Calculated properties

| Formula | Symmetry | Case | Method | Remark | Result |
|---|---|---|---|---|---|
| As8Ga9N | #1 | (10-2) surface plane | r²SCAN+rVV10 | - | surface energy γ 0.81 J m⁻² |
| CaO6Pt3 | #71 | - | Boltzmann equation in r²SCAN | - | Wigner coherence term as a fraction of the total lattice thermal conductivity at 300 K (r2SCAN, Boltzmann transport) 1.14 %; mean relative phonon linewidth at 300 K (BTE, r2SCAN) 0.87 % |
| B11Si3 | #8 | spin-orbit: if heavy | r²SCAN with the coupling to phonons | - | γ (r2SCAN, with SOC correction if any) 9.68 mJ/(mol K²) |
| O3TiV | #148 | - | r2SCAN | - | rigidity modulus 90 GPa; tensile modulus 236 GPa |
| Al2Ti6N9H2 | P-3m1 | (0001) surface | r2SCAN | - | surface energy γ 0.05 J m⁻² |
| 2H-Te2W | - | temperature: 600, bands: hse06, doping: 19 | r²SCAN's bands fitted to HSE06's (with spin-orbit coupling) | - | signed HSE06+SOC energy gap of the underlying bands (negative = overlap) 0.99 eV |
| Ba6BiPt2Tl | #38 | - | r²SCAN+rVV10 | - | E_f -0.76 eV atom⁻¹ |
| Al3Cs2NaTe6 | #15 | temperature: 300 | Boltzmann equation in PET-MAD, on a structure that the potential relaxed and DFT didn't | - | κ_C/(κ_P + κ_C) at 300 K (phonon BTE, ML potential) 33.59 %; relative contribution of four-phonon processes to the scattering of heat-carrying modes at 300 K, from the Boltzmann transport equation with a machine-learned potential 10.1 %; MFP below which phonons contribute 50% of κ_lat at 300 K (ML potential, BTE) 13.2 nm; a-axis lattice thermal conductivity at 300 K (BTE, machine-learned potential) 0.51 W m-1 K-1; MLIP-based phonon thermal conductivity in the b direction at 300 K from Boltzmann transport theory 0.41 W m-1 K-1; lattice thermal conductivity along the c axis at 300 K (BTE, MLIP) 0.29 W m-1 K-1 |
| L12 Ga3Sc | #221 | - | r2SCAN | - | electrical resistivity of a square nanowire 8 nm wide at 300 K (r2SCAN) 25.3 μΩ-cm |
| Cu2O5Zn3 | #119 | temperature: 300 | Boltzmann equation in the hybrid HSE06 | without scattering by spins | direction-averaged lattice thermal conductivity κ_lat at 300 K from the HSE06 phonon BTE 27.06 W m-1 K-1; lowest principal lattice thermal conductivity (LTC) at 300 K from an HSE06 phonon BTE calculation 12.72 W m-1 K-1; lattice thermal conductivity anisotropy ratio κ_max/κ_min at 300 K (BTE, HSE06) 2.69 |
| LaSb3O6 | P4332 | temperature: 300 | Boltzmann equation in PET-MAD, on a structure that the potential relaxed and DFT didn't | - | κ_C/(κ_P + κ_C) at 300 K (phonon BTE, ML potential) 31.24 %; relative contribution of four-phonon processes to the scattering of heat-carrying modes at 300 K, from the Boltzmann transport equation with a machine-learned potential 7.1 %; MFP below which phonons contribute 50% of κ_lat at 300 K (ML potential, BTE) 32.6 nm; a-axis lattice thermal conductivity at 300 K (BTE, machine-learned potential) 1.04 W m-1 K-1; MLIP-based phonon thermal conductivity in the b direction at 300 K from Boltzmann transport theory 1.04 W m-1 K-1; lattice thermal conductivity along the c axis at 300 K (BTE, MLIP) 1.04 W m-1 K-1 |
| As3Sb4Sn | #160 | - | r2SCAN | - | mass density 6.10 g/cm3; E_coh 2.74 eV atom⁻¹; N(E_F) 0.231 per eV per atom |
| Al2As3InSeZn | #6 | temperature: 300 | Boltzmann equation in PET-MAD, on a structure that the potential relaxed and DFT didn't | - | mean LTC at 300 K (phonon Boltzmann equation, machine-learned force field) 10.67 W m-1 K-1; lattice thermal conductivity along the most conductive direction at 300 K from the Boltzmann transport equation with a machine-learned potential 11.14 W m-1 K-1; lattice contribution to the thermal conductivity at 300 K, minimized over direction (Boltzmann equation, ML interatomic potential) 10.01 W m-1 K-1; lattice thermal conductivity anisotropy ratio κ_max/κ_min at 300 K (BTE, machine-learned potential) 1.11; mean phonon thermal conductivity κ_ph at 300 K for isotopically pure material (Boltzmann transport, machine-learned force field) 10.78 W m-1 K-1; avg. phonon linewidth/frequency (300 K, BTE, ML potential) 0.91 % |
| MgN3Ti2 | #71 | double counting: following, bands: r2scan, kelvin: 600, wavelength: 633 | r²SCAN+DMFT at 600 K with no U on the anions, paramagnetic, from the conductivity under 0.5 eV | - | DMFT plasma frequency from the optical conductivity below 0.5 eV 4.40 eV |
| ClCuPdSe2 | #62 | temperature: 300 | Boltzmann equation in PET-MAD, on a structure that the potential relaxed and DFT didn't | - | κ_C/(κ_P + κ_C) at 300 K (phonon BTE, ML potential) 4.43 %; relative contribution of four-phonon processes to the scattering of heat-carrying modes at 300 K, from the Boltzmann transport equation with a machine-learned potential 9.1 %; MFP below which phonons contribute 50% of κ_lat at 300 K (ML potential, BTE) 49.5 nm; a-axis lattice thermal conductivity at 300 K (BTE, machine-learned potential) 4.71 W m-1 K-1; MLIP-based phonon thermal conductivity in the b direction at 300 K from Boltzmann transport theory 2.24 W m-1 K-1; lattice thermal conductivity along the c axis at 300 K (BTE, MLIP) 4.55 W m-1 K-1 |
| As3In4Te | #121 | - | r²SCAN+rVV10, from the Fermi surface | - | direction-averaged plasma frequency 3.53 eV |
| LaO5Tc | #141 | - | r2SCAN | - | bulk elastic modulus 25 GPa |
| Al3Na3O12Te2 | #230 | - | r2SCAN | - | rigidity modulus 74.3 GPa; tensile modulus 186 GPa |
| BiCuSeTe | #160 | - | HSE06 | - | calculated minimum direct band gap 0.81 eV; mass density 7.15 g/cm3; energy relative to competing phases 18 meV per atom |
| Ca6O12Pd3Sr | #5 | - | r2SCAN | - | volume 12.8 Å3/atom |
| SSe8 | #5 | wavelength: 580, thickness: 500, diameter: 5, bias: 0, gap: HSE06, bands: semilocal | HSE06, with r²SCAN's spin-orbit correction | - | calculated energy gap of the photodiode's absorbing layer 1.50 eV |
| Co2O3 | Pbcn | - | r2SCAN | - | rigidity modulus 179 GPa; tensile modulus 444 GPa |
| SrAlSn | P63/mmc | - | r2SCAN | - | E_f -0.53 eV atom⁻¹ |
| BiCsSn | #44 | - | r2SCAN | - | volume 44.0 Å3/atom |
| B32Lu6Re3Th2V5 | #6 | - | r2SCAN | - | highest magnetic moment on any atom 0.86 μ_B; magnetisation μ_0M 0.00 T; spin polarization ratio at the Fermi energy (absolute value) 15 % |
| Bi4SiSr4 | #218 | temperature: 300 | r²SCAN+rVV10 | - | c-axis phonon thermal conductivity κ_ph at T = 300 K (Boltzmann transport equation, r²SCAN meta-GGA) 1.11 W m-1 K-1 |
| Au3Cu3Ta2Te8 | #160 | - | r²SCAN+rVV10 | - | volume 27.8 Å3/atom |
| TbScSe2 | Fd-3m | - | r2SCAN | 4f moments left out | net spin moment 0.00 μB/atom |
| B6Mg2Ti | #191 | - | anisotropic Eliashberg theory in PBEsol | - | superconducting critical temperature T_c (anisotropic Migdal–Eliashberg) 30.1 K |
| Ta2O3Br3 | Amm2 | gap: G0W0, wavelength: 421, thickness: 500 | G0W0 from r²SCAN | - | calculated E_g (G0W0, target gap for shifting the spectrum) 2.54 eV |
| CsCu3Se3 | #193 | - | r²SCAN+rVV10 | - | E_f -0.32 eV atom⁻¹ |
| AlGa2Pt2 | #156 | - | r2SCAN | - | bulk elastic modulus 164 GPa |